DFT results

Calculations on Hf3C2 [R-3m] with r²SCAN yield a density of 12.47 g/cm³, a mean distance to the nearest neighbour of 2.263 Å, a lattice constant a of 3.287 Å, a lattice constant c of 23.89 Å and a mean distance from the Hf site to its first shell of neighbours of 2.294 Å.